According to HSE06 ΔSCF on r²SCAN+rVV10 geometries, a C atom (bonded to 2 H, C and Al; C-C 1.54 Å, C-Al 2.01 Å) of intact adsorbed AlEt3 on F-terminated amorphous HfO2 (6.7 F nm⁻²) (adsorbate coverage of 0.84 per nm²) (remark: not checked against measurements; one small patch, and a learned potential made the glass; the surface is metastable, as it has a lower form) has a core-level C 1s binding-energy shift (relative to C bonded to 2 H, C and Al in gaseous AlEt3) of -0.49 eV.
According to HSE06 ΔSCF on r²SCAN+rVV10 geometries, a C atom (in a molecule with no bond to the surface; bonded to 4 C) of intact adsorbed tBuCOOH on hydroxylated α-Al2O3(0001), with 15.3 bridging OH per nm² (coverage 0.73 per nm²) (remark: not checked against measurements) has a core-level C 1s binding-energy shift (relative to C bonded to 4 C in gaseous tBuCOOH) of -1.11 eV.
According to PBEsol ΔSCF on r²SCAN+rVV10 geometries, a C atom (in a molecule with no bond to the surface; bonded to 2 H, N and C; one of 4 alike) of intact adsorbed Zr(NEtMe)4 on α-cristobalite SiO2(101) surface with 2.4 OSi(CH3)3 and 2.4 OH groups per nm² (adsorbate coverage of 0.61 per nm²) (remark: not checked against measurements; one of several forms of this termination) has a core-level C 1s binding-energy shift (relative to C bonded to 2 H, N and C in gaseous Zr(NEtMe)4) of -0.64 eV.
At the RPBE ΔSCF on r²SCAN+rVV10 geometries level, a C atom (bonded to 3 H and Zn; one of 2 alike) of intact adsorbed ZnMe2 on clean Ru(0001) (adsorbate coverage of 0.99 per nm²) (remark: not checked against measurements; at best metastable, as a reacted form is lower) shows a core-level C 1s binding-energy shift (relative to C bonded to 3 H and Zn in gaseous ZnMe2, after adding the adsorbate-free surface's work function) of -1.40 eV.